At the DFT-HSE06 level, a Se_Ir center in pyrite iridium(IV) oxide (12.5% Se) shows a density of states within about 0.4 eV of the Fermi energy of 0.326 states/eV per atom.
At the MS-B86bl level, a (010) film of Cs2Se (about 10 Å thick, with K for the outermost Cs) shows an E_vac − E_VBM of 3.00 eV.